crystal & system & theory & remark & core-level Hf 4f7/2 binding-energy shift (relative to the substrate's own line) [eV] \\
\hline
($\bar{1}$11) face of monoclinic-phase HfO$_{2}$ hydroxylated to 2.3 terminal and 2.3 bridging OH nm⁻² with 2.3 coadsorbed H$_{2}$O nm⁻² & surface Hf atom (bonded to 7 O; 2.0 Å below the adsorbate-free surface's top heavy atom) beside reacted HF (split into F (on Hf) and H (on O)), coverage 0.76 per nm² & PBEsol ΔSCF on r²SCAN+rVV10 geometries & its lab check passed, but had no case like this; other products may be lower; less sure for a transition metal in a compound & 0.26 \\